First-principles data

- clean W(110) surface, Mo(CO)6 adsorbed on a full inhibitor layer of butyl(dimethylamino)dimethylsilane (bound by SiMe2(nBu)(NMe2) → SiC8H20N* + ½ H2; 2.0 per nm²), less one molecule per cell,, supercell area 1.48 nm², p_gas = 10 Pa: transition-state theory on optB88-vdW//r²SCAN+rVV10 (remark: not checked against measurements; its electronic state is in doubt; with estimated vibrations) log10 of the equilibrium fractional coverage by the intact molecule, ignoring reactions (250 °C) -6.1
- amorphous SiO2 with 4.1 OH per nm², bis(cyclopentadienyl)dimethylhafnium adsorbed on a full inhibitor layer of (dimethylamino)trimethylsilane (bound by SiMe3(NMe2) + H* → SiC3H9* + C2H7N; 2.8 per nm²), less one molecule per cell,, 1.45 nm² cell, gas at 10 Pa: transition-state theory on r²SCAN+rVV10 (remark: not checked against measurements; one patch of a glass that a learned potential made; the slab has a lower form; with estimated vibrations) log10 of the equilibrium fractional coverage by the intact molecule, ignoring reactions (250 °C) -7.3